Within r2SCAN, Pd₃Mg₃Sc in R3m, No. 160 is found to have a permittivity at 633 nm (ε1) of -14 and a permittivity at 633 nm (ε2) of 13.

AgMg₅ in P6̄2m, No. 189 was studied in r2SCAN, where its shear modulus equals 31.7 GPa, its Young's modulus equals 77.8 GPa, its Poisson ratio equals 0.23, its density equals 3.08 g/cm³, its hydrostatic bulk modulus equals 47.6 GPa and its universal anisotropy index equals 0.09.

Within r2SCAN+rVV10, CsNa2BS3 in Pmmn is found to have a mean Bader charge (Cs) of 0.81 e, a mean Bader charge (Na) of 0.85 e, a mean Bader charge (B) of 1.74 e and a mean Bader charge (S) of -1.42 e.

AlNi₂Gd₂ in Immm, No. 71 was studied in r2SCAN (remark: metallic, and in good metals electrons carry most of the heat), where its bulk over shear modulus equals 2.64, its longitudinal sound speed equals 4.13 km/s, its transverse sound speed equals 2.07 km/s, its mean sound speed equals 2.32 km/s, its Debye temperature equals 259 K and its minimum lattice thermal conductivity equals 0.65 W/(m K).

Zn₃PdY₃Ge₂ in P6̄2m, No. 189 was studied in r2SCAN, where its volume equals 20 Å³/atom.

CrMoZr in Imma, No. 74 was studied in r2SCAN, where its elastic constant (C44) equals 53.9 GPa, its elastic constant (C55) equals 51.7 GPa and its elastic constant (C66) equals 47.2 GPa.

Within r2SCAN+U, TiMnF₆ in Fm3̄m, No. 225 is found to have a magnetic moment of 0.0 μB/atom.

Within r2SCAN+rVV10, Ag2Hg7P8I6 in C2/m is found to have a mean Bader charge (Ag) of 0.37 e, a mean Bader charge (Hg) of 0.33 e, a mean Bader charge (P) of -0.05 e and a mean Bader charge (I) of -0.43 e.

Within r2SCAN, AlFeCrW in F4̄3m, No. 216 is found to have a states at the Fermi level per eV per atom of its element (W 5d) of 0.27, a states at the Fermi level per eV per atom of its element (Cr 3d) of 0.81, a states at the Fermi level per eV per atom of its element (Fe 3d) of 0.67 and a states at the Fermi level per eV per atom of its element (Al 3p) of 0.063.

InZn₃Sb₃ in R3̄, No. 148 was studied in r2SCAN+rVV10, where its states at Fermi level with spin-orbit coupling equals 0.31 per eV per atom.

MnTl₃Cl₅ in I4/mcm, No. 140 was studied in r2SCAN+U+rVV10 shifted to the HSE06 gap, where its refractive index at 589 nm (across c) equals 2.14 and its refractive index at 589 nm (along c) equals 2.08.

Within r2SCAN, GdNiAl4 in Cmcm is found to have a volume of 17 Å³/atom.

Within r2SCAN, Ba2GeSi in Amm2 is found to have an interband ε2 (3 eV) of 14 and an interband ε2 (5 eV) of 6.4.

The 119Sn Mössbauer spectrum of Mg5Sn2 in Ibam was studied in r2SCAN, where its isomer shift against CaSnO3 or SnO2 (Sn) equals 1.99 mm/s, its quadrupole splitting (Sn) equals 0.38 mm/s, its field gradient Vzz (Sn) equals -4.21 ×10²¹ V/m² and its field gradient's asymmetry (Sn) equals 0.70.

Within r2SCAN, CoW₃B₃ in Cmcm, No. 63 is found to have a permittivity at 633 nm (ε1) of 1.8 and a permittivity at 633 nm (ε2) of 27.

Within r2SCAN+rVV10, ReOF3 in P42/mnm is found to have a nearest neighbours (Re–F) of 1.85 Å and a nearest neighbours (Re–O) of 1.85 Å.

Within r2SCAN+U+rVV10, Mn(OH)Cl in Pnma is found to have a hole density of states mass of 13 m_e, an effective density of valence states at 300 K of 1.2e+21 per cm³ and a distance to the next valence band of its spin of 0.00 eV.

VRu2Ir6 in C2/m was studied in r2SCAN, where its electrons per atom (filled shells, V 3d) equals 3.8, its band centre from the Fermi level (filled shells, V 3d) equals -2.35 eV, its electrons per atom (filled shells, Ru 4d) equals 7.2, its band centre from the Fermi level (filled shells, Ru 4d) equals -3.18 eV, its electrons per atom (filled shells, Ir 5d) equals 7.8 and its band centre from the Fermi level (filled shells, Ir 5d) equals -3.76 eV.

La2Au3Ga4Al in P-4m2 was studied in r2SCAN, where its mean Bader basin volume (La) equals 22.4 Å³, its mean Bader basin volume (Au) equals 25.8 Å³, its mean Bader basin volume (Ga) equals 17.6 Å³ and its mean Bader basin volume (Al) equals 13.3 Å³.

Mn₂MgCsCl₈ in P3̄, No. 147 was studied in r2SCAN+U+rVV10, where its site moments (Mn) equals 4.07 μB.

Within r2SCAN+U, Co₄Y₂Ba₆O₁₅ in P2/c, No. 13 is found to have an electron effective mass of 26.00 m_e.

Eu₂BN₂Cl in R3̄m, No. 166 was studied in r2SCAN, where its site moments (Eu) equals 6.69 μB and its site moments (N) equals -0.03 μB.

Within r2SCAN, Na4ThNp3S8 in R-3m is found to have a nearest neighbours (Th–S) of 2.82 Å, a nearest neighbours (Np–S) of 2.83 Å and a nearest neighbours (Na–S) of 2.93 Å.

Within r2SCAN+rVV10, ScHCl in R3̄m, No. 166 (remark: metallic, and in good metals electrons carry most of the heat) is found to have a bulk over shear modulus of 1.78, a longitudinal sound speed of 4.91 km/s, a transverse sound speed of 2.78 km/s, a mean sound speed of 3.09 km/s, a Debye temperature of 371 K and a minimum lattice thermal conductivity of 0.95 W/(m K).